compound  symmetry  system  method  remark  result
hydroxylated (101) face of α-cristobalite SiO<sub>2</sub> with 4.9 OH nm⁻² present as single silanols  -  loss peak (mostly the O-H stretch of weakly hydrogen-bonded OH bonded to Si; the lower in wavenumber of 2 such) in the infrared difference spectrum (after less before, reacting groups only, field normal to the surface, 20 cm-1 line width) of the step O-HfCl3* + Me2NNH2 → O-HfCl2(NHNMe2)* + HCl (earlier: HfCl4 binds at O-H and loses Cl as HCl), 1.6 nm² surface cell  r²SCAN+rVV10  such values missed their lab check in r2SCAN+rVV10; the product may have lower forms  harmonic wavenumber 3717 cm-1
zincblende SiGe  -  B–vacancy defect pair (B<sub>Ge</sub>–V<sub>Si</sub>), an ordered alloy, charge -1, C3v symmetry, local vibrational mode: the 2nd highest of 3, in a phonon gap  DFT (r2SCAN)  its lab check passed, but had no case like this; the ground state's spin is unsure; a nearby empty level may soften the modes too much; another spin is lower in r2SCAN  harmonic wavenumber 284 cm-1; harmonic wavenumber (64-site cell, one k-point) 285 cm-1; harmonic wavenumber (¹⁰B in place of ¹¹B at the defect's B) 289 cm-1
2H-tungsten diselenide  -  Mo–P defect pair (Mo<sub>W</sub>–P<sub>Se</sub>), 2H polytype, at the measured lattice, charge 0, Cs symmetry, local vibrational mode: the 3rd highest of 3, mainly a stretch of W-P  hybrid DFT (HSE06)  -  harmonic wavenumber 361 cm-1
sapphire (alumina)  -  C–Ge defect pair (C<sub>O</sub>–Ge<sub>Al</sub>), charge +1, C1 symmetry, local vibrational mode: the only one  RPBE at r²SCAN's lattice  its lab check passed, but had no case like this; may lie within the host's longitudinal optical band  harmonic wavenumber 917 cm-1
GaN (gallium nitride)  -  Na substituting for Ga, charge -1, Cs but nearly C3v symmetry, local vibrational mode: the 2nd highest of 8, mostly of atoms other than the defect's Na  HSE06 at r²SCAN's lattice  may lie within the host's longitudinal optical band  harmonic wavenumber 766 cm-1
HfO2  Pca21  N on O's site next to Sr on Hf's site, charge +2, at a 3-fold site of O, C1 symmetry, local vibrational mode: the 2nd highest of 2, an asymmetric O-N-O stretch  PBEsol at r²SCAN's lattice  its lab check passed, but had no case like this  harmonic wavenumber 968 cm-1
β-Si<sub>3</sub>N<sub>4</sub>(0001) with surface densities of 6.0 nm⁻² for NH<sub>2</sub> and 6.0 nm⁻² for NH  -  band of the Si-N stretch of NH2 bonded to Si (3 modes per cell) at the reacting site before the step N-H* + Ru(EtCp)(dmpd) → N-Ru(EtCp)* + Hdmpd (dmpd = 2,4-dimethylpentadienyl), 1.5 nm² surface cell  rev-vdW-DF2  such values missed their lab check in r2SCAN+rVV10  harmonic wavenumber (intensity-weighted mean) 810 cm-1
bixbyite In2O3  Ia-3  Li on In's site, charge 0, C2 symmetry, local vibrational mode: the 3rd highest of 3, in a phonon gap  RPBE at r²SCAN's lattice  its lab check passed, but had no case like this; may lie within the host's longitudinal optical band  harmonic wavenumber (80-site cell, one k-point) 271 cm-1
AlAs (aluminum arsenide)  -  C–H defect pair (C<sub>As</sub>–H<sub>i</sub>), charge -2, C2v symmetry, local vibrational mode: the 14th highest of 14, mostly of atoms other than the defect's H and C, in a phonon gap  DFT (r2SCAN)  its lab check passed, but had no case like this  harmonic wavenumber 239 cm-1; harmonic wavenumber (¹³C in place of ¹²C at the defect's C) 238 cm-1
clean Mo(110)  -  band of the rock of CH3 bonded to N (the 2nd highest in wavenumber of 4 such; one mode per cell) at the reacting site after the step SiMe3(NMe2) → SiMe3* + NMe2*, 1.1 nm² surface cell  DFT-PBEsol  such values missed their lab check in r2SCAN+rVV10; the product may have lower forms  harmonic wavenumber 1073 cm-1
otherwise H-terminated Si(110)  -  band of the bend of SiH bonded to three Si (2 modes per cell) at the reacting site after the step Cl* + H* → HCl(g) (at two top atoms that face each other across a trough (Ge-Cl and Ge-H)), 1.3 nm² surface cell  rev-vdW-DF2  the product may have lower forms  harmonic wavenumber (intensity-weighted mean) 596 cm-1
monoclinic zirconia  P2<sub>1</sub>/c  Hf–Si defect pair (Hf<sub>Zr</sub>–Si<sub>Zr</sub>), charge -1, C1 symmetry, local vibrational mode: the 2nd highest of 2, mainly a stretch of O-Si  DFT (r2SCAN)  its lab check passed, but had no case like this; may lie within the host's longitudinal optical band  harmonic wavenumber 852 cm-1; harmonic wavenumber (³⁰Si in place of ²⁸Si at the defect's Si) 846 cm-1; harmonic wavenumber (¹⁸O in place of ¹⁶O at an O 1.66 Å from the defect's Si) 821 cm-1
Ge (germanium)  -  Al–P defect pair (Al<sub>Ge</sub>–P<sub>Ge</sub>), at the measured lattice, charge 0, C3v symmetry, local vibrational mode: the highest of 3, shared by the defect's Al and P  DFT (r2SCAN)  -  harmonic wavenumber 397 cm-1; harmonic wavenumber (64-site cell, one k-point) 401 cm-1
clean Ru(0001)  -  band of the symmetric Ru-C stretch of C bonded to two C and three Ru (mixed with the Ru-C stretch of CH bonded to two C and Ru; one mode per cell) at the reacting site after the step C5H5* → C5H4* + H* (earlier: Cp is adsorbed alone), 1.0 nm² surface cell  DFT-PBEsol  such values missed their lab check in r2SCAN+rVV10; the product may have lower forms  harmonic wavenumber 416 cm-1
clean Rh(111)  -  band of the antisymmetric deformation of CH3 bonded to Al (mixed with the antisymmetric deformation of CH3 bonded to Al and Rh; 3 modes per cell) at the reacting site after the step AlMe3 → AlMe2* + Me*, 1.0 nm² surface cell  r²SCAN+rVV10  such values missed their lab check in r2SCAN+rVV10; the product may have lower forms  harmonic wavenumber (intensity-weighted mean) 1430 cm-1; harmonic wavenumber with D in place of H 1033 cm-1
cubic BAs  F-43m  C on As's site next to Si on B's site, charge 0, C3v symmetry, local vibrational mode: the 7th highest of 9, 2-fold degenerate, in a phonon gap  DFT (r2SCAN)  its lab check passed, but had no case like this  harmonic wavenumber 459 cm-1; harmonic wavenumber (¹³C in place of ¹²C at the defect's C) 457 cm-1; harmonic wavenumber (³⁰Si in place of ²⁸Si at the defect's Si) 451 cm-1
rutile tin dioxide  -  N–Nb defect pair (N<sub>O</sub>–Nb<sub>Sn</sub>), charge 0, Cs symmetry, local vibrational mode: the only one, mainly a stretch of Nb-N  HSE06 at r²SCAN's lattice  its lab check passed, but had no case like this  harmonic wavenumber 904 cm-1
zinc-blende InP  F-43m  B on In's site next to interstitial H, charge +1, C3v symmetry, local vibrational mode: the 2nd highest of 10, 2-fold degenerate  DFT (r2SCAN)  -  harmonic wavenumber 636 cm-1; harmonic wavenumber (64-site cell, one k-point) 642 cm-1; harmonic wavenumber (¹⁰B in place of ¹¹B at the defect's B) 662 cm-1
zircon-type hafnium silicate  -  Si–vacancy defect pair (Si<sub>Hf</sub>–V<sub>Hf</sub>), charge -4, C2 symmetry, local vibrational mode: the 3rd highest of 3 found about its light atoms, in a phonon gap  RPBE at r²SCAN's lattice  its lab check passed, but had no case like this  harmonic wavenumber 728 cm-1
OH-terminated amorphous InGaZnO<sub>4</sub> (6.9 OH nm⁻²)  -  band of the O-H stretch of hydrogen-bonded OH bonded to Mo (one mode per cell) at the reacting site after the step O-MoO2Cl* + H2O → O-MoO2(OH)* + HCl (earlier: MoO2Cl2 binds at O-H and loses Cl as HCl), 1.2 nm² surface cell  r²SCAN+rVV10  such values missed their lab check in r2SCAN+rVV10; one small patch, and a learned potential made the glass; the product may have lower forms  harmonic wavenumber 1806 cm-1; harmonic wavenumber with D in place of H 1350 cm-1
bixbyite yttrium oxide  -  Al substituting for Y, charge 0, C2 symmetry, local vibrational mode: the only one found about its light atoms, mostly of atoms other than the defect's Al  DFT (r2SCAN)  its lab check passed, but had no case like this; may lie within the host's longitudinal optical band  harmonic wavenumber 634 cm-1
4H-SiC  P63mc  Sc on Si's site next to Si on C's site, 4H polytype, charge +3, Cs symmetry, local vibrational mode: the highest of 3, mostly of atoms other than the defect's Si, in a phonon gap  HSE06 at r²SCAN's lattice  its lab check passed, but had no case like this  harmonic wavenumber 704 cm-1
adsorbate-free AlN(10-10)  -  band of the C-H stretch of CH3 bonded to N (the 5th highest in wavenumber of 6 such; one mode per cell) at the reacting site after the step Hf(NMe2)4 → Hf(NMe2)3* + NMe2*, 0.9 nm² surface cell  rev-vdW-DF2  the product may have lower forms  harmonic wavenumber 2811 cm-1
clean Ir(111)  -  band of the scissor of CH2 bonded to C and Zn (one mode per cell) at the reacting site after the step ZnEt2 → ZnEt* + Et*, 1.0 nm² surface cell  rev-vdW-DF2  such values missed their lab check in r2SCAN+rVV10; the product may have lower forms  harmonic wavenumber 1396 cm-1